DFT results

crystal; symmetry; system; method; remark; result
Bi2CuSn; Pm; -; PBEsol; -; DOS within ~0.2 eV of E_F 0.518 states/eV per atom
Hg2STe; Pmmn; on the lattice of Pb2STe; PBEsol; -; DOS within ~0.2 eV of E_F 0.485 states/eV per atom
SnTa₄C₃Ge₂; P3m1; -; PBEsol; -; DOS within ~0.2 eV of E_F 0.500 states/eV per atom
copper indium tin oxide (CuIn₂SnO₆); P6̄m2; at a pressure of 20 GPa; AM05; -; "DOS within ~0.2 eV of E_F 0.250 states/eV per atom; spin polarization near the Fermi level 57.79 %; largest local spin magnetic moment μ_spin 0.524 μ_B"
titanium chromium nitride (Ti₂CrN₃); P3̄m1; uniaxially strained by +4.5% along [0001]; r2SCAN; -; "DOS within ~0.2 eV of E_F 0.390 states/eV per atom; spin polarization near the Fermi level -5.50 %; largest local spin magnetic moment μ_spin 2.677 μ_B"
perovskite-type Mn4C; Pm-3m; -3% biaxial strain in the (111) plane, other dimensions held; PBE; doubtful; "DOS within ~0.2 eV of E_F 0.774 states/eV per atom; spin polarization near the Fermi level 47.82 %; largest local spin magnetic moment μ_spin 3.039 μ_B; energy difference ΔE with respect to the unstrained lattice 31.95 meV atom⁻¹; average in-plane normal stress (+ tensile, − compressive) -17.30 GPa"
rock-salt EuO; -; uniaxially strained by +1% along [111]; LAK; doubtful; "DOS within ~0.2 eV of E_F 0.415 states/eV per atom; spin polarization near the Fermi level 90.44 %"
NbTiSe₃Te; P3m1; +1.5% biaxial strain parallel to (0001); LDA (VWN); -; DOS within ~0.2 eV of E_F 0.880 states/eV per atom
ordered Hf₀.₅Zr₀.₅C; P4/mmm; -; revTPSS; -; DOS within ~0.2 eV of E_F 0.143 states/eV per atom
Ta2AlC MAX phase; P63/mmc; -; WC; -; DOS within ~0.2 eV of E_F 0.343 states/eV per atom
CsAgF3; I4/mcm; +2.4% biaxial strain in the (001) plane, other dimensions held; r2SCAN; -; "DOS within ~0.2 eV of E_F 0.226 states/eV per atom; energy difference ΔE with respect to the unstrained lattice 3.588 meV atom⁻¹; average in-plane normal stress (+ tensile, − compressive) 1.717 GPa"
Si₃C; R3m; uniaxially strained by -3% along [11̄00]; LDA; -; "DOS within ~0.2 eV of E_F 0.221 states/eV per atom; average Fermi velocity 8.554 10⁵ m/s; energy difference ΔE with respect to the unstrained lattice 4.592 meV atom⁻¹; uniaxial stress σ (positive in tension) -4.286 GPa"